First-principles data

formula & space group & functional & remark & mixing energy relative to GeO₂ and SnO₂ in the P3221 structure [meV atom⁻¹] \\
\hline
SnGe₂O₆ & C2 & TPSS & doubtful: it includes the strain energy of another functional's geometry & -10.39 \\